DFT results

compound, symmetry, case, theory, remark, result
GaInCu2O4, #10, -, RPBE, -, calculated Eg 0.32 eV
cesium germanium bromide, #221, in the CsSnBr3 lattice, LDA, -, me* 0.15 mₑ
Fe2RuLaO6, #146, -, LDA, doubtful, net magnetization 0.10 μB per atom
Fe3SeO6, #146, -, PET-OMat-S (machine-learned potential), -, volume 11.3 Å^3/atom
ordered PbSe0.5Te0.5, #123, under 1.5 GPa pressure, PBEsol, -, volume 30.2 Å^3/atom
HfAl2BaO6, #121, -, SevenNet-l3i5 (machine-learned potential), without LO-TO splitting, highest optical phonon frequency at Γ 672 cm⁻¹
calcium nitride hydride, #164, -, PBE, -, lowest optical-branch frequency at the BZ center (negative for an imaginary mode) 172.7 cm⁻¹
CrNbO4, Cmmm, +1.5% uniaxial strain along [010], r²SCAN, -, maximum local spin moment 2.842 μ_B